DFT results

## AuInCl4 (gold indium chloride) [R-3m, no. 166]
PBE+D3(BJ) results
energy of formation: -0.52 eV per atom

## W3TaSe4Te4 [P3m1, no. 156]
r²SCAN results
remark: doubtful: it includes the strain energy of another functional's geometry
energy of formation: -0.38 eV per atom

## HfSnTe4 [Imma]
LDA results
remark: doubtful: it includes the strain energy of another functional's geometry
energy of formation: -0.41 eV per atom

## MgCdZnO3 (magnesium cadmium zinc oxide) [Imm2, no. 44]
GGA-PBE results
energy of formation: -1.68 eV per atom

## ordered MoS0.75Te1.25 [Pm, no. 6]
PBE+D3(BJ) results
energy of formation: -0.53 eV per atom

## KSbP2 [Fd-3m, no. 227]
LDA results
energy of formation: 0.71 eV per atom

## Pd-Au-Sn compound PdAu2Sn [Fm-3m, no. 225]
LDA results
remark: doubtful: it includes the strain energy of another functional's geometry
energy of formation: -0.13 eV per atom

## SrSiN2 [P4/nmm]
GGA-PBEsol results
remark: doubtful: it includes the strain energy of another functional's geometry
energy of formation: -0.98 eV per atom

## ordered Sn0.1Si0.9 [I-4m2, no. 119]
GGA-PBE results
remark: doubtful: it includes the strain energy of another functional's geometry
energy of formation: 0.07 eV per atom

## OsCaO2S [P4/mmm, no. 123]
GGA-PBE results
energy of formation: -1.22 eV per atom

## HfTi2O6 (hafnium titanium oxide) [I4/mmm, no. 139]
revPBE results
remark: doubtful: it includes the strain energy of another functional's geometry
energy of formation: -2.71 eV per atom

## Ti4VCN4 [R3m]
AM05 results
remark: doubtful: it includes the strain energy of another functional's geometry
energy of formation: -1.54 eV per atom

## Ni-Cu-Bi compound Ni3CuBi2 [P-6m2, no. 187]
LDA results
energy of formation: 0.38 eV per atom

## GeTi3C3Sn [Pmmm]
SevenNet-l3i5 (machine-learned potential) results
energy of formation: 0.11 eV per atom

## Na7LiB4O10 [P1]
PBE+D3 results
remark: doubtful: it includes the strain energy of another functional's geometry
energy of formation: -2.16 eV per atom

## Hf3Ti5N8 [Pmmm]
SevenNet-l3i5 (machine-learned potential) results
energy of formation: -1.75 eV per atom

## In2Ga2AlAs5 (indium gallium aluminum arsenide) [R3m, no. 160]
GGA-PBEsol results
energy of formation: -0.26 eV per atom

## MgCdZn4O6 (magnesium cadmium zinc oxide) [Cm, no. 8]
MACE-MPA-0+D3(BJ) (machine-learned potential) results
energy of formation: -1.69 eV per atom

## Ga2In2As3P [P3m1, no. 156]
GGA-PBE results
energy of formation: -0.28 eV per atom

## Sc2SnS2Te2 [I-4m2, no. 119]
GGA-PBE results
energy of formation: -0.96 eV per atom

## ordered InP0.75As0.25 [Amm2, no. 38]
r²SCAN results
remark: doubtful: it includes the strain energy of another functional's geometry
energy of formation: -0.37 eV per atom

## ordered Ga0.5Al0.5N [P4/mmm, no. 123]
LDA results
remark: doubtful: it includes the strain energy of another functional's geometry
energy of formation: -0.96 eV per atom

## Zr-Ga compound ZrGa3 [I4/mmm, no. 139]
GGA-PBEsol results
remark: doubtful: it includes the strain energy of another functional's geometry
energy of formation: -0.55 eV per atom

## ordered Sn0.5Ge0.5S [Cc, no. 9]
vdW-DF-C09 results
energy of formation: -0.65 eV per atom

## NbHfCN [P4/mmm, no. 123]
MS2 results
energy of formation: -1.14 eV per atom

## Sr4Nb2O9 [P-3m1]
SCAN results
remark: doubtful: it includes the strain energy of another functional's geometry
energy of formation: -3.10 eV per atom

## La2ScAlO6 (lanthanum scandium aluminum oxide) [P4/mmm, no. 123]
GGA-PBE results
energy of formation: -3.31 eV per atom

## GdRu3Si2 (gadolinium ruthenium silicide) [P6/mmm, no. 191]
GGA-PBEsol results
energy of formation: -0.67 eV per atom

## 1T-Sc2CCl2
rVV10 results
energy of formation: -1.73 eV per atom

## La-Fe-Ni-Zn compound La3Fe2NiZn [Amm2, no. 38]
GGA-PBE results
energy of formation: -0.08 eV per atom

## MgZn2O3 (magnesium zinc oxide) [I-4m2, no. 119]
MACE-MPA-0 (machine-learned potential) results
energy of formation: -1.96 eV per atom

## Ti-Ta-Ag compound TiTaAg2 [P2/m, no. 10]
PET-OMat-S (machine-learned potential) results
energy of formation: 0.22 eV per atom